Simulation summary

- HNMe2 adsorbed on bare hexagonal La2O3(0001), adsorbed as the whole molecule, 0.83 per square nanometre: ωB97M-V//r2SCAN+rVV10 energy of adsorption, negative when adsorption is favorable -0.92 eV